Calculated properties

## H$_{3}$PO$_{4}$-mediated water attack that cleaves the Si–O bond of Si(CH$_{3}$)F$_{2}$-OSiH$_{3}$ (a molecular model of a low-κ organosilicate) in aqueous solution, associative pathway, 3 additional explicit waters, etchant concentration 1 mol/L
r2SCAN-D4/SMD//B3LYP-D4 results
remark: this method missed its lab check
largest free energy barrier at 25 °C measured from the reactants or any preceding minimum: 54.1 kJ/mol
decadic logarithm of the Eyring–Polanyi rate per bond in s⁻¹ at 25 °C with etchant at 1 mol dm⁻³: 3.3

## amorphous GaZnO_x (Ga/Zn = 5/1), O atom (bonded to 2 Ga and 1 Zn; to 3 Ga without the defect; 3.49 Å from the defect) at interstitial H (charge +1; as a hydroxyl; nearest metals Ga at 2.4 Å, Zn at 2.5 Å, Zn at 2.5 Å, Ga at 2.6 Å and Ga at 2.8 Å)
DFT (r2SCAN) results
remark: such values missed their lab check; a learned potential made the glass
¹⁷O QCC (C_Q): 3.23 MHz
EFG asymmetry parameter η: 0.47

## reactant complex (RC) of the protolysis MoCl$_{2}$F$_{2}$(g) + HF(g) → MoClF$_{3}$(g) + HCl(g), S = 1
ωB97X-D3(BJ) results
entropy minus the summed entropies of the isolated reactants, all at 1 bar and 298 K: -127.5 J/(mol K)
Hirshfeld fragment charge (first reactant): -0.13 e
sum of atomic spin populations over the first reactant: 1.99

## AlAs in F-43m, under a constant hydrostatic pressure of 4 GPa, in tension along [111], other stresses relaxed, stress and strain counted from the hydrostatic state
RPBE results
true stress σ at a tensile strain of 15%: 15.7 GPa
true stress σ at a tensile strain of 17.5%: 16.6 GPa
true stress σ at a tensile strain of 20%: 16.8 GPa
true stress σ at a tensile strain of 22.5%: 16.2 GPa

## CH$_{2}$NH$_{2}$(ads) → CH$_{2}$NH(ads) + H(ads) on Al-terminated D023-ZrAl$_{3}$(110)
r2SCAN+rVV10//rev-vdW-DF2 results
remark: not checked against measurements
energy change of the surface reaction, each species adsorbed on its own: 0.34 eV

## W in Im-3m, Zr migration by the vacancy mechanism, path: the lowest for long-range travel, on W's site, paired with a vacancy of W
DFT-PBEsol results
remark: this method missed its lab check
diffusion barrier at -1.5% volume change under isotropic (hydrostatic) strain: 1.785 eV
diffusion barrier at +1.5% volume change under isotropic (hydrostatic) strain: 1.748 eV
diffusion barrier with -2% equibiaxial strain applied in the (110) plane (most favourable orientation): 1.706 eV
diffusion barrier with +2% equibiaxial strain applied in the (110) plane (most favourable orientation): 1.703 eV
migration energy at -1% strain under uniaxial stress along [100], most favorable orientation: 1.756 eV
migration energy at +1% strain under uniaxial stress along [100], most favorable orientation: 1.750 eV

## elementary step TiF$_{4}$(ads) + SiH$_{3}$(ads) → TiF$_{3}$(ads) + SiH$_{3}$F(ads) on Si/Ti-terminated C54 TiSi$_{2}$(131) (a < b < c axis setting)
rev-vdW-DF2 results
remark: this method missed its lab check
activation barrier from reactants adsorbed at infinite separation: 1.11 eV

## gaseous WCl5(py)⁻, triplet, anion of: pentachloro(pyridine)tungsten
ωB97X-D3(BJ) results
Hirshfeld atomic charge of W: 0.35 e
lowest net atomic charge on Cl from Hirshfeld population analysis: -0.33 e
highest net charge on an individual chlorine atom from Hirshfeld population analysis: -0.28 e
Hirshfeld charge on the pyridine ligand: 0.09 e
Hirshfeld spin density on W: 1.53
minimum Hirshfeld atomic spin population ρ$_{s}$(Cl): 0.06

## inward diffusion of F at the Si-terminated tetragonal MoSi2(112) surface, the most weakly bound atom of an adsorbed layer of 4.8 F atoms/nm² (4 per cell), with the others left on the surface, from its most stable site up to 2.15 Å deep to that 2.15 to 4.3 Å deep
BEEF-vdW on rescaled rev-vdW-DF2 geometries results
remark: not checked against measurements; a host atom moved far off its site; not the effective barrier, as the route passes a lower minimum that would trap the atom
transition-state energy relative to the initial state, excluding zero-point energy: 3.13 eV

## alpha-quartz SiO$_{2}$, Al–Li complex (Al$_\text{Si}$–Li$_\text{i}$), charge +1, spin 1/2, about C1 symmetry, nucleus: Al with 4 O at 1.67 to 1.82 Å and 1 Li at 2.58 Å, part of the defect, 1.82 Å from the atom with the most spin
hybrid DFT (HSE06) results
remark: HSE06, which gave the structure, may spread the hole too far; the isotropic part lacks core polarization
smallest-magnitude principal component of A(²⁷Al): -21.5 MHz
²⁷Al principal hyperfine constant A$_{ii}$ (middle in magnitude): -24.8 MHz
aluminum-27 A-tensor principal value with the largest magnitude: -25.6 MHz

## anatase TiO$_{2}$ with 2 Ti replaced by W and 1 Ti vacancy per 16 f.u., lowest-energy configuration found, relaxed to zero stress, space group C2, parent anatase axes with a ≤ b, single domain at 0 K and constant strain
r2SCAN+rVV10 with PBEsol's Born charges and ε∞ results
remark: this method missed its lab check
differential permittivity along b averaged over fields from −1 to +1 MV/cm: 56.1
induced polarization along b at 1 MV/cm (stiffer sense): 4.87 μC/cm²
energy storage density at 1 MV/cm along b, in the stiffer direction: 2.41 J/cm³
ΔP$_{b}$ from 0 to 1 MV/cm (E ∥ b, softer sense): 4.88 μC/cm²
stored energy density ∫E dP from 0 to 1 MV/cm along b, on the softer side of the P–E curve: 2.43 J/cm³

## the gas-phase dissociative ionization e⁻ + InCp3 → InCp2 + Cp⁺ + 2 e⁻
PBE0-D3(BJ)//ωB97X-D3(BJ) results
remark: not checked against measurements
thermodynamic energy threshold E$_{thr}$ at 0 K: 10.26 eV

## the reaction CHC* → C2* + H* on Sc/Si-terminated ScSi(010) (axes c < a < b)
harmonic transition-state theory on r2SCAN+rVV10//rev-vdW-DF2 results
remark: the same calculation in rev-vdW-DF2 missed its lab check on barriers
200 °C forward rate constant, log10(k/s⁻¹): 4.8
300 °C forward rate constant, log10(k/s⁻¹): 6.2
400 °C forward rate constant, log10(k/s⁻¹): 7.2
log10 k$_{b}$ (s⁻¹ per site, unit coverages) at 300 °C: 3.6

## the reaction N2H4* → NH2NH* + H* on Mo(110) precovered with 2.3 (EtCp) per nm², 1.75 nm² cell
optB88-vdW//rev-vdW-DF2 results
remark: the same calculation in rev-vdW-DF2 missed its lab check on clean surfaces' barriers
transition-state energy relative to the adsorbed reactant: 0.52 eV
reverse barrier height, E$_{b}$,rev, from products at infinite separation on the surface: 1.79 eV

## cubic Pt in No. 225, substrate-free layer, 1.13 nm thick, parallel to the (111) plane, 5 atomic planes, ordered array of 7.5 Cl adatoms per nm² on the upper surface, at 300 K, current flow in the [10$\bar{1}$] direction
DFT-PBEsol results
remark: not checked against measurements; the adsorbed atoms are so close that they probably repel and overlap
ballistic conductance normalised to width: 21.3 G₀/nm
area-specific ballistic conductance G$_{bal}$/A: 1.46 ×10¹⁵ S/m²
ballistic G/A as a fraction of the bulk value: 0.682
conductivity relative to bulk at the same constant relaxation time: 0.404
ballistic conductance normalized to the clean-film value in the same crystallographic direction: 0.749

## ZrS$_{2}$-supported HfSSe layer (S-Hf-Se upward) in AbC AcB registry, site order bottom to top, uppercase = anion, coherently strained layers
rev-vdW-DF2 results
remark: not checked against measurements; sensitive to the choice of valence shells
interlayer spacing d (between the facing atomic planes): 2.998 angstrom

## zinc-blende ZnTe, Ge incorporated on the Zn sublattice (Ge$_\text{Zn}$), minimum-energy configuration at every charge state
hybrid DFT (HSE06) results
remark: not checked against measurements
(+1/0) charge transition level above the VBM at -1.5% hydrostatic volume change: 0.835 eV
(+1/0) charge transition level above the VBM at +1.5% hydrostatic volume change: 0.806 eV
(+1/0) charge transition level above the VBM at -2% biaxial strain in the (001) plane: 0.772 eV
(+1/0) charge transition level above the VBM at +2% biaxial strain in the (001) plane: 0.700 eV
ε(+1/0) − E$_{VBM}$ under [110] uniaxial stress at -1% strain: 0.774 eV
ε(+1/0) − E$_{VBM}$ under [110] uniaxial stress at +1% strain: 0.788 eV

## tetragonal Ti$_{2}$CN in No. 141, Sb interstitial (Sb$_\text{i}$), atomically ordered alloy
RPBE on r2SCAN geometries results
remark: not checked against measurements; it pushes an atom of N off its site
dissolution energy of Sb, referenced to bulk Sb: 11.39 eV

## surface-hydroxylated (0001) α-Al$_{2}$O$_{3}$ (areal density of bridging OH = 15.3 nm⁻²), C atom (in C4H10AlO; bonded to 2 H, O and C) of the adsorbed product of the step O-AlEt2* + H2O2 → O-AlEt(OEt)* + H2O (earlier: AlEt3 monomer binds at O-H and loses Et as C2H6), θ = 0.73 nm⁻²
HSE06 ΔSCF on r2SCAN+rVV10 geometries results
remark: its lab check passed, but had no case like this; the product may have lower forms
binding energy E$_{b}$ of the carbon 1s level with respect to the vacuum level of the surface without adsorbates (calibrated to one measured line): 290.51 eV

## reaction SiI* + H* → HI* + Si* on Si/Ti-terminated Ti5Si3(0001)
harmonic transition-state theory on RPBE//rev-vdW-DF2 results
remark: the program warned about an electronic state; a much lower path may exist; the path's real top is probably higher; only an estimate, as no saddle converged
lg(k$_{f}$/s⁻¹) at 200 °C, site-normalised, unit coverages: -12.0
lg(k$_{f}$/s⁻¹) at 300 °C, site-normalised, unit coverages: -7.4
lg(k$_{f}$/s⁻¹) at 400 °C, site-normalised, unit coverages: -4.2
log10 k$_{b}$ (s⁻¹ per site, unit coverages) at 300 °C: 10.5

## a free-standing (101) film of 6 cation layers cut from tetragonal (P42/nmc) HfO2, indexed on a 3.6 × 3.6 × 5.2 Å cell, with 2 H2O taken up on each face, doped with 2 N for O and 1 O vacancy per 45 Å² cell, dopants in the outermost cation layer at the face with the lower vacuum level before doping
PBEsol on r2SCAN+rVV10 geometries results
remark: not checked against measurements; the doped film is only metastable; sensitive to the arrangement of H
doping-induced change in the vacuum-level step (face with the higher undoped vacuum level minus face with the lower): 0.35 eV

## relaxed Si$_{0.25}$Ge$_{0.75}$(001) capped with SiO$_{2}$, O atom (bonded to 2 Si at 1.61 to 1.63 Å with an angle of 136°; 3.4 Å from the defect's centre; 1.6 Å into the amorphous SiO2 from the interface) at a Ge dangling bond (backed by two Ge and one Si) (charge 0; spin moment 1 μB; 0.5 Å into the Si0.25Ge0.75 from the interface) in a stack
r2SCAN ΔSCF on HSE06 geometries results
remark: atoms' shifts narrowly missed their lab check; one small model of the interface; the alloy is an ordered stand-in; the mean of any spin-split line
O 1s CLS vs. mean BE inside defect-free a-SiO$_{2}$: -0.85 eV

## atomic N adsorbed on Ru/Si-terminated CsCl-type RuSi(110) precovered with 14.4 Si per nm², slab area 0.97 × 10⁻¹⁴ cm² per cell
r2SCAN+rVV10//rev-vdW-DF2 results
remark: the same calculation in rev-vdW-DF2 missed its lab check on clean surfaces; the surface itself rearranges
formation energy w.r.t. NH$_{3}$(g) + H$_{2}$(g): -0.13 eV
change in adsorption energy relative to the clean surface (positive = weaker binding): -0.96 eV

## two-Si-coordinated N dangling bond with extra F near the interface of Si$_{3}$N$_{4}$ and the polar faces of GaN, amorphous Si$_{3}$N$_{4}$ on GaN(000$\bar{1}$) (N face), interface no. 2, 1.8 Å from the interface into the Si$_{3}$N$_{4}$
hybrid DFT (HSE06) results
remark: one site in one model; a metastable level; the glass itself may hold the carrier; a lower structure may be missing; the passivant doesn't stay bonded at the defect; the defect moves or rebonds away from this site; the carrier is trapped on other atoms nearby; this method missed its lab check
Fermi level position above the GaN VBM where the stable charge state changes between +1 and -1: 0.74 eV

## gaseous MoO2(NH2)(iPr-amd), name: amido(N,N'-diisopropylacetamidinato)dioxomolybdenum
binary-encounter-Bethe (BEB) theory on G0W0 levels//ωB97X-D3(BJ) results
remark: not checked against measurements
total EI cross section (10 eV): 0.381 Å²
total EI cross section (12 eV): 1.37 Å²
total EI cross section (15 eV): 4.95 Å²
total EI cross section (20 eV): 13.1 Å²
total EI cross section (30 eV): 25.0 Å²
total EI cross section (50 eV): 35.2 Å²

## a-In–Ga–Zn–O with cation ratio In:Ga:Zn = 3:1:1, O atom (bonded to 3 In and 1 Zn; 3.68 Å from the defect) at an O vacancy with one H 3.9 Å away (charge +1; as H on metal; the missing O was bonded to 1 In and 3 Zn; the metals nearest to the vacant site are Zn at 2.0 Å, Zn at 2.1 Å, Zn at 2.4 Å, In at 2.5 Å and In at 3.0 Å)
HSE06 on r2SCAN geometries results
remark: such values missed their lab check; a learned potential made the glass
¹⁷O QCC (C_Q): 2.03 MHz

## hexagonal TaN in No. 189, Re interstitial (Re$_\text{i}$)
optB86b-vdW on r2SCAN geometries results
remark: not checked against measurements; may not be converged with the cell's size
dissolution energy of Re, referenced to bulk Re: 9.06 eV

## gas-phase dissociation NiF(iPr-amd) → Ni(iPr-amd) + F, iPr-amd: N,N'-diisopropylacetamidinato
B2GP-PLYP-D3(BJ)//ωB97X-D3(BJ) results
remark: not checked against measurements
dissociation energy at 0 K: 4.57 eV

## the gas-phase protolysis SnCl2 + CH3C(O)OH → Sn(CH3C(O)O)Cl + HCl
ωB97X-D3(BJ) results
entropy of activation at 298 K with respect to the free reactants (singlet channel, 1 bar standard state): -163.1 J/(mol K)
zero-point vibrational energy contribution to the enthalpy of activation from separated reactants along the singlet path: -8.1 kJ/mol

## (100) TiO$_{2}$/ZrO$_{2}$ SL (anatase), 2 and 2 cation planes in turn, stress-free, space group Pc, the ideal anatase cell's axes
DFT (LDA) results
remark: the same calculation in r2SCAN+rVV10 missed its lab check; its symmetry isn't settled
frequency of the soft mode polarized along a: 257 1/cm
frequency of the soft mode polarized along b: 77 1/cm
soft-mode frequency along the c axis: 273 1/cm
soft-mode fraction of the ionic dielectric tensor component ε$_{ion}$,aa: 0.40
fractional soft-mode contribution to ε$_{ion}$ along b: 0.29
fraction of the c-axis ionic permittivity due to the soft mode: 0.45

## antiferrodistortive SrTiO$_{3}$, Rh incorporated on the Ti sublattice (Rh$_\text{Ti}$), charge 0, spin 1/2, about C1 symmetry, nucleus: Sr with 12 O at 2.64 to 2.88 Å, 3.36 Å from the atom with the most spin
r2SCAN on HSE06 geometries results
remark: some of the distortion may be the host's own; the isotropic part lacks core polarization
a$_{iso}$(⁸⁷Sr): -0.72 MHz
⁸⁷Sr anisotropic hyperfine coupling b (A∥ = a + 2b): -0.21 MHz

## adsorbed Cl on CO-precovered (5.7 nm⁻²) Ni-terminated δ-Ni$_{2}$Si(100) (cell axes ordered b < a < c), slab area 1.05 × 10⁻¹⁴ cm² per cell
RPBE//rev-vdW-DF2 results
remark: the same calculation in rev-vdW-DF2 missed its lab check on clean surfaces
binding energy to the surface (negative if bound): -2.62 eV
change in adsorption energy relative to the clean surface (positive = weaker binding): 0.46 eV